Task: estimate the r2SCAN meta-GGA result for Ba2CaRuO6 in Fm-3m.
Answer: stiffness matrix element C11 223 GPa, stiffness matrix element C12 72.2 GPa and stiffness matrix element C44 51.7 GPa